| compound | case | method | remark | In 1s binding energy shift without final-state effects, relative to the In average in the defect-free film [eV] | initial-state In 1s core-level binding energy shift relative to the same atom in the defect-free structure [eV] |
|---|---|---|---|---|---|
| InGaZnO$_4$ in the amorphous phase | In atom (bonded to 7 O; to 6 O without the defect; 2.65 Å from the defect) at interstitial H (charge -1; as a hydroxyl; nearest metals Zn at 2.5 Å, Zn at 2.6 Å, In at 2.6 Å, In at 2.8 Å and Ga at 2.9 Å) | r²SCAN | not checked against measurements; a learned potential made the glass; metals trap two of the electrons, and in HSE06 such forms are almost never as stable as charge +1; includes a lasting rearrangement of the glass; without the cell's charged background, about 0.2 eV higher per unit of positive charge; with the core hole its sign may differ | -0.18 | -0.21 |